First-principles data

Task: estimate the PET-OMat-S (machine-learned potential) result for cubic ordered Mg0.75Zn0.25O (space group Pm-3m) (-4.5% uniaxial strain parallel to [111]).
Answer: energy relative to the unstrained cell 18.28 meV/atom and uniaxial stress, positive in tension -13.04 GPa

Q: What does PET-OMat-S (machine-learned potential) give for monoclinic C4Cr3NbTa4 (space group Pm) (strained +3.6% in shear between [001] and [010])?
A: The energy relative to the unstrained cell is 7.280 meV/atom and the shear stress is 5.143 GPa.

Task: estimate the PBEsol result for monoclinic GeRb2S3 (space group C2/m) (+4.5% isotropic strain within the (001) plane).
Answer: energy relative to the unstrained cell 9.060 meV/atom and mean in-plane stress, positive in tension 1.145 GPa

Task: estimate the LDA result for ε-iron monosilicide (space group P213) (+2% isotropic strain within the (111) plane).
Answer: energy relative to the unstrained cell 13.20 meV/atom and mean in-plane stress, positive in tension 9.738 GPa

Task: estimate the GFN1-xTB (tight binding) result for rock-salt titanium(III) nitride (-0.75% isotropic strain within the (110) plane).
Answer: energy relative to the unstrained cell 0.870 meV/atom and mean in-plane stress, positive in tension -2.917 GPa

Task: estimate the PBE result for monoclinic discandium trisulfide (space group C2/m) (+0.5% uniaxial strain parallel to [010]).
Answer: energy relative to the unstrained cell 0.152 meV/atom and uniaxial stress, positive in tension 0.554 GPa

Q: What does PBE give for tetragonal KMgSb (space group P4/nmm) (-3% isotropic strain within the (001) plane)?
A: The energy relative to the unstrained cell is 10.04 meV/atom and the mean in-plane stress, positive in tension is -1.717 GPa.

Q: What does PBE+D3(BJ) give for Sb2Te3 (space group Pnma) (+3% biaxial strain in the (100) plane, other dimensions held)?
A: The energy relative to the unstrained cell is 13.62 meV/atom and the mean in-plane stress, positive in tension is 2.112 GPa.

Task: estimate the PBEsol result for orthorhombic iron digermanide (space group Fmmm) (-2% isotropic strain within the (001) plane) (remark: doubtful).
Answer: energy relative to the unstrained cell 11.93 meV/atom

Task: estimate the MACE-MPA-0 (machine-learned potential) result for rhombohedral BiCr2O6Y (space group R3) (under biaxial strain of +3.6% in the (0001) plane, other dimensions fixed).
Answer: energy relative to the unstrained cell 38.88 meV/atom and mean in-plane stress, positive in tension 12.35 GPa

Task: estimate the PBEsol result for monoclinic AlIn2N5Sc2 (space group C2/m) (-0.75% uniaxial strain parallel to [010]).
Answer: energy relative to the unstrained cell 0.713 meV/atom and uniaxial stress, positive in tension -2.558 GPa

Q: What does r2SCAN give for ScInAl2N4 (space group I-4) (-1.2% uniaxial strain along [001])?
A: The energy relative to the unstrained cell is 0.543 meV/atom and the uniaxial stress, positive in tension is -1.128 GPa.

Task: estimate the PET-OMAD-S (machine-learned potential) result for monoclinic Hf2N3Ti (space group C2/m) (-1% uniaxial strain parallel to [001]).
Answer: energy relative to the unstrained cell 1.139 meV/atom and uniaxial stress, positive in tension -3.457 GPa

Q: What does r2SCAN give for tetragonal Ba2O6TiZr (space group P4/mmm) (+2% uniaxial strain parallel to [001])?
A: The energy relative to the unstrained cell is 4.073 meV/atom and the uniaxial stress, positive in tension is 4.911 GPa.

Task: estimate the PET-OMat-S (machine-learned potential) result for FeCo2Ni (space group P4/mmm) (-2% uniaxial strain along [100]).
Answer: energy relative to the unstrained cell 1.539 meV/atom and uniaxial stress, positive in tension -2.202 GPa

Q: What does PET-MAD-S 1.6 (machine-learned potential) give for monoclinic ordered Ge0.625Si0.375 (space group Cm) (+4.5% uniaxial strain parallel to [100])?
A: The energy relative to the unstrained cell is 16.80 meV/atom and the uniaxial stress, positive in tension is 5.566 GPa.

Task: estimate the PET-OMat-S (machine-learned potential) result for rhombohedral ordered Sn0.75Si0.25O2 (space group R-3) (-3% isotropic strain within the (10-10) plane).
Answer: energy relative to the unstrained cell 26.80 meV/atom and mean in-plane stress, positive in tension -14.40 GPa

Q: What does PBEsol give for tetragonal KMgN2Sc (space group P-4m2) (+0.8% uniaxial strain parallel to [001])?
A: The energy relative to the unstrained cell is 0.260 meV/atom and the uniaxial stress, positive in tension is 0.533 GPa.

Q: What does PBEsol give for rock-salt BaS (space group Fm-3m) (+1% uniaxial strain along [001])?
A: The energy relative to the unstrained cell is 0.878 meV/atom and the uniaxial stress, positive in tension is 0.932 GPa.

Q: What does PET-OMAD-S (machine-learned potential) give for quartz (silicon(IV) oxide) (space group P3221) (+1.5% uniaxial strain parallel to [1-100])?
A: The energy relative to the unstrained cell is 0.637 meV/atom and the uniaxial stress, positive in tension is 1.066 GPa.

Q: What does PBE give for epsilon-Ag2V4O11 (space group C2/m) (+3% uniaxial strain along [001])?
A: The energy relative to the unstrained cell is 1.446 meV/atom and the uniaxial stress, positive in tension is 1.328 GPa.

Task: estimate the MACE-MPA-0+D3(BJ) (machine-learned potential) result for monoclinic Mo4SSeTe6 (space group Pm) (+1% uniaxial strain parallel to [010]).
Answer: energy relative to the unstrained cell 0.650 meV/atom and uniaxial stress, positive in tension 0.887 GPa

Task: estimate the Stillinger-Weber (force field) result for Cd4HgTe5 (space group I-4) (+1% biaxial strain in the (001) plane).
Answer: energy relative to the unstrained cell 1.262 meV/atom and mean in-plane stress, positive in tension 0.585 GPa

Q: What does GFN1-xTB (tight binding) give for cubic wolfram (space group Im-3m) (under biaxial strain of +1.5% in the (110) plane, other dimensions fixed)?
A: The energy relative to the unstrained cell is 15.30 meV/atom and the mean in-plane stress, positive in tension is 8.849 GPa.

Task: estimate the PBE result for a sheet of WTe2 (-0.8% biaxial strain in its plane).
Answer: energy relative to the unstrained cell 1.730 meV/atom and mean in-plane stress, positive in tension -0.865 N/m

Q: What does PBEsol0 give for hexagonal STeW (space group P-6m2) (+2.4% uniaxial strain parallel to [11-20]) (remark: doubtful: it includes the strain energy of another functional's geometry)?
A: The energy relative to the unstrained cell is 9.492 meV/atom.

Task: estimate the PET-OMat-S (machine-learned potential) result for monoclinic Ge3IrPd3Pt2 (space group Pm) (-1.5% isotropic strain within the (010) plane).
Answer: energy relative to the unstrained cell 3.647 meV/atom and mean in-plane stress, positive in tension -2.591 GPa

Q: What does PBEsol give for CdZnO2 (space group P-4m2) (+2.4% biaxial strain in the (001) plane, other dimensions held)?
A: The energy relative to the unstrained cell is 11.27 meV/atom and the mean in-plane stress, positive in tension is 5.388 GPa.

Task: estimate the SevenNet-l3i5 (machine-learned potential) result for orthorhombic GeO8Si2Sn (space group Cmm2) (under biaxial strain of +1.6% in the (100) plane, other dimensions fixed).
Answer: energy relative to the unstrained cell 9.233 meV/atom and mean in-plane stress, positive in tension 9.391 GPa

Task: estimate the SevenNet-0 (machine-learned potential) result for orthorhombic AlBi2O6Ti (space group Amm2) (uniaxial [010] strain of +2%, laterally clamped).
Answer: energy relative to the unstrained cell 3.037 meV/atom and uniaxial stress, positive in tension 3.781 GPa

Q: What does optB88-vdW give for monoclinic HfS2Se2Sn (space group Cm) (+1.6% isotropic strain within the (001) plane)?
A: The energy relative to the unstrained cell is 2.996 meV/atom and the mean in-plane stress, positive in tension is 1.151 GPa.

Q: What does r2SCAN give for Au2Ag7Sn3 (space group Amm2) (+3.6% shear strain between [010] and [100])?
A: The energy relative to the unstrained cell is -0.488 meV/atom and the shear stress is -0.284 GPa.